{"compound": "Pb2CGe", "space_group": "R3m, #160", "method": "PET-OMat-S (machine-learned potential)", "enthalpy of formation [eV/atom]": 1.0}